* CC(O)CHC(CF2)O adsorbed on the Al/Cu-terminated (101) surface of θ-CuAl2: rev-vdW-DF2 (remark: this method missed its lab check) formation energy (against CH4(g), H2O(g), HF(g) and H2(g)) 7.41 eV
* amorphous indium-zinc oxide (1:2 In:Zn), O atom (neighbours Zn at 1.92 Å (which has 4 O), Zn at 1.96 Å (4 O), In at 2.05 Å (5 O), In at 2.40 Å (6 O)), non-defective cell, melt-quench realization 7, spectrum broadened by 1 eV, photon energies calibrated using the experimental ZnO peak: r2SCAN with a full core hole (remark: not checked against measurements; a learned potential made the glass) peak cross-section of the O K-edge absorption (1st of 3 peaks) 0.94 Mb, peak cross-section of the O K-edge absorption (2nd of 3 peaks) 0.80 Mb, peak cross-section of the O K-edge absorption (3rd of 3 peaks) 0.53 Mb
* SiO2/4H-SiC(1-100) interface, interstitial H (charge 0; spin moment 1 μB; 1.8 Å into the amorphous SiO2 from the interface; nearest its centre are H at 0.0 Å, O at 1.0 Å and O at 2.0 Å) in a stack: PBEsol on HSE06 geometries (remark: atoms' shifts narrowly missed their lab check; one small model of the interface; its carriers may lie in a trap of the stack's own; the H stays a proton, with its electrons on the stack's own atoms) initial-state O 1s binding-energy shift caused by the defect (one atom 2.8 Å from the defect's centre) 0.09 eV, initial-state Si 2p binding-energy shift caused by the defect (one atom 3.1 Å from the defect's centre) 0.19 eV, initial-state O 1s binding-energy shift caused by the defect (one atom 3.2 Å from the defect's centre, the lower in value of 2 sorts there) -0.06 eV, initial-state O 1s binding-energy shift caused by the defect (one atom 3.2 Å from the defect's centre, the higher in value of 2 sorts there) 0.06 eV, initial-state Si 2p binding-energy shift caused by the defect (one atom 3.2 Å from the defect's centre, the lower in value of 2 sorts there) -0.04 eV, initial-state Si 2p binding-energy shift caused by the defect (one atom 3.2 Å from the defect's centre, the higher in value of 2 sorts there) 0.10 eV
* wurtzite AlN with Nd on 4.17% of the cation sites, stress-free, one quasi-random Al46Nd2N48 cell, uniform polarization reversal through the layered hexagonal structure: LDA (remark: not checked against measurements) switching barrier 212.4 meV per formula unit, energy of the reversed state relative to the start, with the dopants left in place 0.0 meV per formula unit, spontaneous polarization (half the charge switched along c) 132.6 μC/cm²
* hydroxylated α-cristobalite SiO2(101) with 4.9 single silanols per nm², reaction O-Ni(EtCp)* + H2O → O-Ni(OH)* + EtCpH (co-reactant's ligand exchange; following O-H* + Ni(EtCp)2 → O-Ni(EtCp)* + EtCpH; the grafted Ni is bonded to one O and one OH of the surface), in-plane supercell area 1.63 nm²: r2SCAN+rVV10 length of the new Ni-O bond in the product 1.79 Å
* slab model of the tetragonal Hf0.5Zr0.5O2 (100) surface (P42/nmc, free-standing, 8 cation layers), indexed with a = 3.6 Å, b = 3.6 Å, c = 5.2 Å, alternating Hf/Zr layers, coverage of 3 HF per 37 Å² surface cell on each side: r2SCAN+rVV10 (remark: not checked against measurements; it may have no barrier to the lower form; only metastable) surface energy (mean of both faces, relative to the crystal and free HF at 0 K) -0.81 J/m2, energy relative to the bulk monoclinic (P21/c) phase and free HF at 0 K -138.5 meV per cation, energy above the lowest structure found for this film 45 meV per cation
* wurtzite AlN (P63mc), Ga on Al's site next to interstitial H, charge -1, Cs symmetry, local vibrational mode: the 2nd highest of 3: RPBE at r2SCAN's lattice harmonic wavenumber 1657 cm-1
* silicon carbide (F-43m), under [211] uniaxial tensile stress: PBEsol (remark: not checked against measurements) engineering tensile strain at the peak stress 17.5 %
* a-In–Ga–Zn–O with cation ratio In:Ga:Zn = 1:3:2, O atom (bonded to 3 Ga; 3.48 Å from the defect) at an O vacancy holding two H (charge 0; as two H on metals; the missing O was bonded to 1 Ga and 3 Zn; nearest metals Zn at 1.7 Å, Zn at 2.0 Å, Ga at 2.3 Å, Zn at 2.9 Å and Ga at 3.2 Å): HSE06 on r2SCAN geometries (remark: such values missed their lab check; a learned potential made the glass) quadrupole coupling C_Q of ¹⁷O 5.90 MHz
* amorphous In-Ga-Zn oxide (In:Ga:Zn = 3:1:1), O atom (bonded to 4 In; 3.41 Å from the defect) at an O vacancy (charge 0; the missing O was bonded to 2 In and 1 Ga; nearest metals In at 1.6 Å, Ga at 1.7 Å, In at 2.2 Å, In at 3.1 Å and Zn at 3.5 Å): r2SCAN (remark: not checked against measurements; a learned potential made the glass; with the core hole its sign may differ) initial-state O 1s binding-energy shift (relative to its element's mean in the defect-free film) -0.01 eV, initial-state O 1s binding-energy shift (relative to the same atom without the defect) -0.13 eV
* wurtzite AlN co-doped with Be (8.33% of cation sites) and Ti (8.33% of cation sites), stress-free, one Al40Be4Ti4N48 SQS, homogeneous ferroelectric reversal along the path through the layered-hexagonal nonpolar reference: HSE06 on r2SCAN+rVV10 geometries calculated band gap (at the transition state) 2.41 eV
* bond scission in SiBr2CH3* yielding SiBrCH3* + Br* on hexagonal MoSi2(10-11) terminated by Si atoms: harmonic transition-state theory on RPBE//rev-vdW-DF2 (remark: the surface itself rearranges; no saddle, as the path falls straight to the products) log10 of the backward rate constant in s⁻¹ (300 °C, per site at unit coverages) 5.3
* zinc-blende GaAs (F-43m), Ag on Ga's site, charge -1, spin 1/2, about C1 symmetry: r2SCAN on HSE06 geometries (remark: sensitive to the k-mesh) net spin on all the Ag atoms 0.13 electrons, net spin on all the As atoms 0.76 electrons, net spin on all the Ga atoms 0.11 electrons
* H-terminated Si0.5Ge0.5(100)-(2×1) with one H per dimer atom, etch step (*Ge)2(*SiH)Ge• + HCl(g) → (*Ge)2(*SiH)GeCl + H(g) (the dangling bond taking Cl from HCl), A_cell = 1.22 nm²: HSE06-D3(BJ)//r2SCAN+rVV10 (remark: its k-points omit Γ, so the gap may be too wide; one random arrangement of the alloy) lowest unoccupied level of the slab (after the step, with any gaseous product gone, relative to vacuum) -3.54 eV
* a-Y2O3, reaction Y-O + HCl → Y-Cl + H-O of one molecule with one Y-O bond, product side, one reacting bond of 2.32 Å picked for a low-energy TS, attacked Y centre bearing 6 O, departing O bearing 3 Y at 96° and 131° to the reacting bond: r2SCAN+rVV10 (remark: a learned potential made the glass; other bonds change too; the molecule falls apart with no barrier) Bader charge of the attacked Y 2.17 e, Bader charge of the leaving O -1.42 e, Bader charge of the molecule's Cl -0.79 e, Bader charge of the transferred H 0.62 e
* m-zirconia, oxygen–titanium complex (O_{i}–Ti_{Zr}), charge -1, spin 1/2, about C1 symmetry, nucleus: Zr with 8 O at 2.07 to 2.35 Å, 2.13 Å from the atom with the most spin: r2SCAN on HSE06 geometries (remark: this charge is never the stable one) quadrupole coupling eQVzz/h of ⁹¹Zr 24.9 MHz, net spin on the atom (in its Voronoi cell) -0.016 electrons
* 3R-molybdenum disulfide (R3m), calcium substitutional on molybdenum (Ca_{Mo}): DD-RSH-CAM (remark: a charge may not be stable) transition level above valence band (-2/-3) 1.29 eV, transition level below conduction band (-2/-3) 0.03 eV
* germanium-I, silicon–sulfur complex (Si_{Ge}–S_{Ge}), at the measured lattice, charge +1, spin 1/2, about Cs symmetry, nucleus: Ge with 4 Ge at 2.44 to 2.45 Å, 3.92 Å from the atom with the most spin: HSE06 (remark: the isotropic part lacks core polarization) principal ⁷³Ge hyperfine value (smallest in size) -16.6 MHz, principal ⁷³Ge hyperfine value (middle in size) -17.3 MHz, principal ⁷³Ge hyperfine value (largest in size) -21.8 MHz
* Sc+P co-substituted HfO2 with the tetragonal P42/nmc structure (cation-site fractions: 6.25% Sc, 6.25% P), stress-free, Hf28Sc2P2O64 SQS supercell, one configuration: r2SCAN (remark: not checked against measurements; the tetragonal cell is distorted, and is tetragonal only on average) shortest edge of the pseudocubic cell 5.056 Å, middle edge of the pseudocubic cell 5.080 Å, longest edge of the pseudocubic cell 5.183 Å
* Si3N4 on polar-face Al0.25Ga0.75N, Ga atom (bonded to 3 N at 1.99 to 2.03 Å and 1 Si at 2.53 Å; 0.0 Å from the defect's centre; 0.5 Å into the Al0.25Ga0.75N from the interface at the metal face (0001) of Al0.25Ga0.75N) at a Ga dangling bond (backed by three N) (charge -1; 0.5 Å into the Al0.25Ga0.75N from the interface at the metal face (0001) of Al0.25Ga0.75N) in a stack: r2SCAN ΔSCF on HSE06 geometries (remark: atoms' shifts narrowly missed their lab check; one small model of the interface; the defect has rebonded away from its first site) core-level Ga 2p binding-energy shift (relative to the same atom without the defect) -0.44 eV
* hydroxylated α-Al2O3(0001) slab carrying 15.3 bridging OH groups per square nanometer of surface, C atom (bonded to 3 H and C; one of 4 alike) of intact adsorbed Ti(OEt)4, adsorbed at a surface density of 0.73 × 10¹⁴ per cm²: r2SCAN+rVV10 bond length C-H 1.09 Å, bond length C-C 1.52 Å, height above the adsorbate-free surface's top heavy atom 3.4 Å
* RuAl (Pm-3m), Be on Ru's site: r2SCAN (remark: not checked against measurements) solution energy (against bulk Be and bulk Ru) 0.77 eV
* Mn substituting for Al at the Σ9 (221)[1-10] symmetric tilt grain boundary in CsCl-type NiAl, one solute atom per 0.74 nm²: r2SCAN (remark: not checked against measurements; the cut leaves faces that lie above the crystal's plain ones) Rice-Wang change in the work of separation per solute atom (negative if embrittling) (solute at its most stable site on either fracture surface) -0.12 eV, change in the work of separation per area (solute at its most stable site on either fracture surface) -0.03 J/m², free-surface segregation energy from a substitutional site in bulk NiAl (negative if bound) (solute at its most stable site on either fracture surface) -0.29 eV
* amorphous indium-zinc oxide (1:5 In:Zn), 13 O atoms (those within 4 Å of the defect) at an O vacancy holding one H (charge +1; as H on metal; the missing O was bonded to 2 In and 2 Zn; nearest metals Zn at 2.0 Å, In at 2.2 Å, Zn at 2.3 Å, In at 2.4 Å and In at 2.8 Å): r2SCAN (remark: not checked against measurements; a learned potential made the glass; without the cell's charged background, about 0.2 eV higher per unit of positive charge) mean initial-state O 1s binding-energy shift (relative to the same atoms without the defect) 0.20 eV
* rock-salt magnesium oxide, mercury substitutional on magnesium (Hg_{Mg}), charge -1, spin 1/2, about Oh symmetry, nucleus: Hg with 6 O at 2.36 Å, part of the defect and with the most spin: DD-PBE0 on HSE06 geometries net spin on the atom (in its Voronoi cell) 0.338 electrons
* HCOOH(ads) → COOH(ads) + H(ads) on acetylacetonate-covered Mo(110) (2.3 ligands/nm²), 1.75 nm² cell, acac: acetylacetonate: harmonic transition-state theory on r2SCAN+rVV10//rev-vdW-DF2 (remark: the same calculation in rev-vdW-DF2 missed its lab check on clean surfaces' barriers; the layer has a lower arrangement that the search missed; any barrier to entering the layer is left out; the saddle is mainly another motion than the bond's breaking) log10 of the reaction probability per collision from the gas (300 °C, if the layer doesn't block it) 0.0
* amorphous Ga-Zn oxide (Ga:Zn = 2:1), O atom (bonded to 2 Ga and 1 Zn; 3.30 Å from the defect) at interstitial H (charge -1; as a hydroxyl; nearest metals Ga at 2.4 Å, Zn at 2.7 Å, Ga at 2.8 Å, Ga at 3.0 Å and Ga at 3.0 Å): HSE06 on r2SCAN geometries (remark: such values missed their lab check; a learned potential made the glass; metals trap two of the electrons) quadrupole coupling C_Q of ¹⁷O 5.05 MHz
* beta-Si3N4 (P63/m), Al on Si's site next to Mg on Si's site, in its lowest form at each charge: DD-r2SCAN (remark: the supercell may bias an open shell's anisotropy; not checked against measurements) lowest principal value of the elastic dipole (positive if it expands the crystal) (charge 0) 9.1 eV, middle principal value of the elastic dipole (positive if it expands the crystal) (charge 0) 14.0 eV, highest principal value of the elastic dipole (positive if it expands the crystal) (charge 0) 31.0 eV
* vanadium-doped 2H-MoTe2 (P63/mmc) at a doping concentration of 1.6×10²¹ cm⁻³ (12.5% of Mo sites), layered bulk, neutral dopants in a periodic supercell, undoped r2SCAN+rVV10 lattice parameters, without SOC: r2SCAN on r2SCAN+rVV10 geometries (remark: not checked against measurements) magnetic moment per dopant 0.91 μB, magnetic moment on V 0.85 μB, magnetic moment on V's neighbors -0.23 μB
* antipolar orthorhombic (Pbca) ZrO2 co-doped with 6.25 cat.% Sr and 6.25 cat.% Mo, stress-free, Zr28Sr2Mo2O64 SQS supercell, one configuration: r2SCAN+rVV10 effective coordination number of Sr 6.9, mean bond length of Sr 2.398 Å, effective coordination number of Zr 6.7, mean bond length of Zr 2.147 Å, effective coordination number of Mo 6.4, mean bond length of Mo 1.974 Å
* one-electron reduction of aqueous [WOF3(H2O)2] to [WF3(OH)2(H2O)]⁻: ωB97M-V/SMD//B3LYP-D4 with 12 explicit outer waters (remark: the method's mean absolute error on like measurements is 0.19 V; a species may have a lower form) standard reduction potential vs SHE -0.84 V
* initially bare Ag(111), after adsorbing 3.5 Br per nm², 0.86 nm² cell: r2SCAN+rVV10 (remark: from a provisional projection) mean ICOHP of the intact back bonds to Ag before the modification (surface Ag bonded to 1 Br of the added atoms) -0.62 eV, mean ICOHP of the intact back bonds to Ag after the modification (surface Ag bonded to 1 Br of the added atoms) -0.59 eV